Calculated properties

compound, symmetry, system, expt., method, remark, result
bismuth(III) chloride (BiCl3), -, 2D sheet, -, GGA-PBEsol, -, E_vac − E_VBM 7.68 eV
alpha-TeVO4, -, "ε_[100] = +4.5%, uniaxial", -, GGA-PBE, -, largest atomic spin magnetic moment 0.991 Bohr magnetons; strain energy per atom 6.214 meV/atom; σ_uniaxial (tensile > 0) 3.560 GPa
rhombohedral Zn5S3Se2, #160, -, -, LDA, -, orientationally averaged effective hole mass (harmonic average) 0.343 m_0
trigonal HfSSe, #156, "-3.6% biaxial strain parallel to (0001), zero out-of-plane strain", -, MACE-MPA-0+D3(BJ) (machine-learned potential), without LO-TO splitting, highest phonon wavenumber at q = 0 (without LO–TO splitting) 334 cm-1
rhombohedral Bi2Sb2Se3Te3, #160, +2% isotropic strain within the (0001) plane, -, PBE+D3(BJ), -, strain perpendicular to the (0001) plane -2.213 %
CaPbPBr, Pmm2, -, -, AM05, -, volume per atom 38.6 Å³ per atom
rutile magnesium difluoride, #136, "+1.6% uniaxial deformation along [110], cell otherwise fixed", unstrained MgF2 (P42/mnm): band gap 12.2 eV, HSE06, -, computed minimum vertical band gap 9.054 eV
orthorhombic Nb3Si4As2, #21, -, -, PET-OMat-S (machine-learned potential), -, lowest zone-centre optic mode frequency (negative when imaginary) 119.2 cm-1
tetragonal NbWO5, #107, -, -, PET-OMat-S (machine-learned potential), -, volume per atom 19.3 Å³ per atom
GeBiSbTe4, -, "sheet, +1.2% biaxial strain in its plane", -, GGA-PBE, doubtful, EA 5.10 eV
tetragonal GaAl2P3, #119, "+2% biaxial strain parallel to (100), zero out-of-plane strain", -, MACE-MPA-0 (machine-learned potential), -, strain energy per atom 10.82 meV/atom; mean biaxial stress (tension positive) 4.022 GPa
orthorhombic SnGeSi2O8, #71, "ε_[100] = -2%, uniaxial", -, r²SCAN, -, orientationally averaged effective hole mass (harmonic average) 1.345 m_0; strain energy per atom 5.845 meV/atom; σ_uniaxial (tensile > 0) -10.04 GPa
tetragonal Pb2SnHgTe4, #123, "+4.5% biaxial strain parallel to (110), zero out-of-plane strain", -, PET-MAD-S 1.6 (machine-learned potential), -, strain energy per atom 34.48 meV/atom; mean biaxial stress (tension positive) 3.289 GPa
monoclinic TaMo7, #12, 8 GPa, -, PET-OMAD-S (machine-learned potential), -, volume per atom 15.1 Å³ per atom
tetragonal Ti2MnFe, #123, +0.75% isotropic strain within the (001) plane, -, LDA (VWN), -, electronic density of states near the Fermi level (within about 0.2 eV) 0.813 states/eV per atom; Fermi velocity averaged over the Fermi surface 3.200 10⁵ m/s; spin polarisation in the vicinity of the Fermi level -17.42 %; largest atomic spin magnetic moment 0.398 Bohr magnetons
CuAu-type NaBi, -, -, -, r²SCAN, -, volume per atom 28.3 Å³ per atom